First-principles data

2H-MoS₂ (P63/mmc) with 6.25% of the S atoms replaced by F (2.3×10²¹ cm⁻³), bulk van der Waals crystal, ordered neutral dopants, lattice fixed at undoped-host r2SCAN+rVV10 values, m (Cs) site, without spin-orbit coupling
functional: TASK on r2SCAN+rVV10 geometries
remark: not checked against measurements; another form is close in energy, and other methods may prefer it
share of the conduction band edge on F: 1.7 %
spin splitting of the conduction band edge (minority minus majority): 0.003 eV